At the rev-vdW-DF2//r2SCAN+rVV10 level, the etch step *AlF + *F → AlF2(g) (the Al is an adatom, and takes F from the terrace) on RuAl(110) bearing 4.0 F per nm² on the terrace (1.00 nm² surface cell) (remark: not checked against measurements; its electronic state is in doubt; r2SCAN+rVV10's magnetism here may be an artefact) shows a reaction energy with the products still adsorbed of -0.41 eV.
At the r2SCAN on r2SCAN+rVV10 geometries level, the reaction Si-Si + H2O → Si-OH + H-Si of one molecule with one Si-Si bond in silicon-rich amorphous SiN:H network in which H makes up 13% of the atoms (Si52N56H16 cell) (arithmetic mean across 3 typical bonds) (remark: the same calculation in r2SCAN+rVV10 missed its lab check on reaction energies; the glass is a bond-switching model; many such bonds gave no path; at some sites the attacked bond doesn't fully break) shows a net reaction energy E_rxn (reference: molecule in vacuum and empty glass matrix, negative values favorable) of 0.18 eV.
At the rev-vdW-DF2 level, CCCHO* + O* → CCCO* + OH* on Cu(111) (remark: not checked against measurements) shows a reaction energy E_rxn, non-interacting separate adsorbates of -0.31 eV.
At the RPBE//r2SCAN+rVV10 level, the etch step (*Si)SiH2F → *SiF + SiH2(g) (SiH2 leaving) on Si(111), with one H on each top Si atom (1.15 nm² cell) (remark: r2SCAN+rVV10 missed its lab check on desorption; a structure isn't fully relaxed) shows a reaction energy with the separated products as the final state of 2.50 eV.
According to RPBE//rev-vdW-DF2, CH2C(a) → CHC(a) + H(a) on the Si-terminated (111) face of CoSi2 (remark: not checked against measurements) has a reaction energy E_rxn, non-interacting separate adsorbates of 0.24 eV.
According to rev-vdW-DF2, the reaction SiBrI* → SiI* + Br* on Si-terminated tetragonal WSi2(112) (remark: not checked against measurements) has a reaction energy E_rxn, non-interacting separate adsorbates of -0.32 eV.
At the rev-vdW-DF2 level, the reaction CH3OH* → CH3O* + H* on Ru(0001) precovered with 1.3 (EtCp) per nm² (1.59 nm² cell) (remark: not checked against measurements) shows a reaction energy E_rxn, non-interacting separate adsorbates of -0.63 eV.
At the r2SCAN+rVV10//rev-vdW-DF2 level, the dissociation of adsorbed CH4 into adsorbed CH3 and H on Rh(211) (remark: not checked against measurements; the slab's lower magnetic state isn't used) shows a reaction energy E_rxn, non-interacting separate adsorbates of -0.37 eV.
According to optB88-vdW//rev-vdW-DF2, the dissociation of adsorbed MoO(OH)F2 into adsorbed MoO2F2 and H on Mo(110) (remark: this method puts whole depositions too far uphill) has a reaction energy E_rxn, non-interacting separate adsorbates of -0.97 eV.
At the rev-vdW-DF2 level, the reaction TaNBr* + H* → TaN* + HBr* on N-terminated ε-TaN(10-11) (remark: this method puts whole depositions too far uphill) shows a reaction energy E_rxn, non-interacting separate adsorbates of 2.79 eV.
At the RPBE//rev-vdW-DF2 level, the reaction Al(N(CH3)2)(CH3)* → Al(CH3)* + N(CH3)2* on W(110) (remark: this method puts whole depositions too far uphill) shows a reaction energy E_rxn, non-interacting separate adsorbates of -0.22 eV.
According to r2SCAN+rVV10, the reaction [C2H5O]* + Hf(NMe2)4 → NMe2* + [C2H5O]Hf(NMe2)3 (Hf(NMe2)4 = tetrakis(dimethylamido)hafnium) at a full inhibitor layer of ethanol (bound by EtOH + OH* → C2H5O* + H2O; 5.6 per nm²) on Cu2O(100) with 5.6 bridging OH/nm² (model of native copper oxide) (1.43 nm² supercell) (remark: not checked against measurements; in the adsorbed product the ligand only bridges to the surface) has a reaction energy before product desorption, relative to the separated reactants of 0.96 eV.